gaseous SiH2Cl2, name: dichlorosilane (DCS) by r2SCAN-D4//ωB97X-D3(BJ) (remark: not checked against measurements) => anion VDE 2.60 eV
clean Ru(0001) vs. amorphous SiO2 with 4.1 OH/nm², initial uptake of (1-ethyl-1,4-cyclohexadiene)(ethylbenzene)ruthenium after the inhibitor trimethoxy(propyl)silane (100 Pa; a layer with a one-molecule gap in each cell wherever it stays), precursor partial pressure 10 Pa by transition-state theory on rev-vdW-DF2//r2SCAN+rVV10 (no better than guessing on published processes) (remark: this method missed its lab check on sticking probabilities; first steps on ideal surfaces, not a film's selectivity; one patch of a glass that a learned potential made; the limits are for a further step that takes 1 s or no time; the reference surface relaxed to a lower form; the slab has a lower form; this approach missed its lab check on selectivity; uptake on Ru(0001) may be too high; uptake on SiO2 is rough) => lower limit of log10 of the uptake-rate ratio Ru(0001)/SiO2 at 150 °C 0.5, lower limit of log10 of the uptake-rate ratio Ru(0001)/SiO2 at 250 °C 1.4, lower limit of log10 of the uptake-rate ratio Ru(0001)/SiO2 at 350 °C 1.9, upper limit of the common logarithm of the uptake rate on Ru(0001) divided by that on SiO2, 150 °C 6.6, upper limit of the common logarithm of the uptake rate on Ru(0001) divided by that on SiO2, 250 °C 9.2, upper limit of the common logarithm of the uptake rate on Ru(0001) divided by that on SiO2, 350 °C 9.1
wurtzite AlN (space group P63mc), complex of substitutional B on the Al site and a N vacancy (B_Al–V_N), net charge +1 e by DFT (r2SCAN) (remark: such values missed their lab check, which had only other elements) => initial-state Al 2p core-level binding-energy shift relative to the perfect crystal, averaged over 3 atoms 2.6 Å from the defect center 0.79 eV, Al 2p binding energy shift relative to defect-free bulk in the initial-state approximation (single atom 2.8 Å from the defect centre) 0.78 eV, Al 2p binding energy shift relative to defect-free bulk in the initial-state approximation (single atom 3.1 Å from the defect centre) 0.72 eV, initial-state Al 2p core-level binding-energy shift relative to the perfect crystal, averaged over 2 atoms 3.5 Å from the defect center 0.56 eV, initial-state Al 2p core-level binding-energy shift relative to the perfect crystal, averaged over 2 atoms 3.7 Å from the defect center 0.62 eV
WSi2 (space group I4/mmm), Ag diffusing by the vacancy mechanism, replacing silicon, with a silicon-site vacancy as its partner by PBEsol on r2SCAN geometries (remark: the same calculation in r2SCAN missed its lab check; may not be converged with the cell's size) => diffusion activation energy at constant vacancy concentration 0.89 eV
gaseous AlMeCl2, name: dichloro(methyl)aluminium by ωB97M-V//ωB97X-D3(BJ) => energy change on structural relaxation of the cation after vertical ionization -0.91 eV
otherwise H-covered Si(001)-2×1, reaction GaCl3(g) → GaCl2* + Cl* (dissociative adsorption; GaCl2 goes to the Ge atom and Cl to the Si atom) at the two atoms of one dimer (bare Si and bare Ge), 2.36 nm² cell by HSE06-D3(BJ)//r2SCAN+rVV10 (remark: not checked against measurements) => energy of reaction, from isolated reactants to product -2.77 eV
thermal ALD of Ir on Ir(111) from IrF6, then B2H6, doses: 10 Pa for 2 s then 100 Pa for 10 s, with 5 s purges by a mean-field microkinetic model on rev-vdW-DF2 (worse than guessing on published processes) (remark: this model missed its lab check; saturation is unsure, as dense layers rebuild the surface; self-limited growth) => net Ir atom uptake per ALD cycle at 300 °C 0.21 atoms/nm², net Ir atom uptake per ALD cycle at 400 °C 2.0 atoms/nm²
α-cristobalite SiO2(101) with 4.9 single silanols per nm², etch step (*O)2Si(OH)2 + H2O(g) + NH3(g) → (*O)Si(OH)3 + *OH + NH3(g) (H2O breaking the Si-O back bond, with NH3 as the proton's relay; once the site has reacted with 1 H2O), 1.63 nm² cell by r2SCAN+rVV10 (remark: the saddle covers only a later part of the step) => Si-O distance at the transition state (a bond that the reaction forms) 1.67 Å, N-H distance at the transition state (a bond that the reaction forms) 1.02 Å, O-H distance at the transition state (a bond that the reaction forms) 1.39 Å, scissile O–H bond length in the transition structure 3.48 Å, scissile N–H bond length in the transition structure 1.15 Å, scissile Si–O bond length in the transition structure 2.19 Å
Rh/1H-MoS2 monolayer with one upper-face S monovacancy (one Rh atom, no substrate) by rev-vdW-DF2 on r2SCAN+rVV10 geometries (remark: not checked against measurements) => penetration barrier from above, relative to the landing site 4.75 eV, Ea for penetration of the sheet from below, from the landing site 3.12 eV
Si(100)-(2×1), with one H on each dimer atom, band of the C-C stretch of CH bonded to two C and Ru (mixed with the skeletal bend at Ru bonded to five C and three Si; the lower in wavenumber of 2 such; one mode per cell) at the reacting site after the step Si-H* + RuCp2 → Si-Ru(C5H5)* + CpH, 1.2 nm² cell by DFT (PBEsol) (remark: not checked against measurements; the product may have lower forms; rough, from few k-points) => IR band intensity per simulation cell (sum over both field directions parallel to the surface) 2.1 km/mol
the gas-phase reaction SiClI3 → SiClI + I2 by r2SCAN+rVV10//PBE0-D3(BJ) (remark: not checked against measurements) => 298 K enthalpy of reaction 291.9 kJ mol⁻¹
Cu (space group Fm-3m), [100] tensile test at a constant confining pressure of 8 GPa, other stresses relaxed, stress and strain measured from the hydrostatically compressed state by DFT (r2SCAN) (remark: past the first instability in r2SCAN) => ΔH at tensile strain ε = 10% 38.2 meV/atom, ΔH at tensile strain ε = 12.5% 60.6 meV/atom, ΔH at tensile strain ε = 15% 88.1 meV/atom, ΔH at tensile strain ε = 17.5% 120.6 meV/atom, ΔH at tensile strain ε = 20% 157.5 meV/atom, ΔH at tensile strain ε = 22.5% 198.4 meV/atom
clean (100) surface of TiN, tricarbonyl(cycloheptatriene)molybdenum adsorbed on a full inhibitor layer of butanethiol (bound by BuSH → C4H9S* + ½ H2; 5.6 per nm²), less one molecule per cell,, lateral cell area 1.78 nm², under 10 Pa of gas by transition-state theory on rev-vdW-DF2//r2SCAN+rVV10 (remark: not checked against measurements; the reference layer relaxed to a lower form; with estimated vibrations) => log10 of the equilibrium fractional coverage by the intact molecule at 250 °C, ignoring reactions -10.1
CH2CO(a) → CH2(a) + CO(a) on the ruthenium (10-15) surface by non-spin-polarized r2SCAN+rVV10//rev-vdW-DF2 in VASP (remark: the same calculation in rev-vdW-DF2 missed its lab check; these minima needn't be the lowest) => forward barrier height from the neighboring reactant-side minimum to the saddle point 0.248 eV, reverse barrier height measured from the first local minimum past the saddle point 1.122 eV
dissociative attachment of a free electron to MnI2 (gas phase, products MnI⁻ and I) by PBE0-D3(BJ)//ωB97X-D3(BJ) (remark: not checked against measurements) => minimum energy thermochemically required for the reaction at 0 K 1.88 eV
Pca2_1 HfO2:(Al,Sc) with 6.25% Al and 6.25% Sc on the cation sublattice and 3.12% charge-compensating V_O on the O sublattice, zero stress, single Hf28Al2Sc2O62 SQS, homogeneous polarization switching via Pbcm, O ions crossing the cation planes by r2SCAN+rVV10 => volume per cation site (TS) 32.24 Å^3, calculated E_gap (at the transition state) 3.82 eV